Calculated properties

| Formula | Symmetry | Case | Theory | Heat of formation [eV atom⁻¹] | experiment |
|---|---|---|---|---|---|
| W₃₁Cd | Fm3̄m | - | DFT-LDA | 0.07 | - |
| AuTa2S4 | Imm2 | - | r²SCAN | -1.01 | - |
| fluorite HfO₂ | - | - | r2SCAN0 | -3.81 | HfO2 (phase not stated): formation enthalpy -3.8476 eV/atom |
| Cu2ZnSiO4 | Pmn21 | no spin | r²SCAN | -1.60 | - |
| ordered Ta₀.₅Nb₀.₅O₂ | I4₁ | - | r²SCAN | -2.83 | - |
| Pt2CuSn | I4/mmm | - | DFT-LDA | -0.35 | - |
| HfIr₃ | Pm3̄m | - | r²SCAN | -0.85 | - |
| Zr₆Co₁₆Ge₇ | Fm3̄m | - | r²SCAN | -0.40 | - |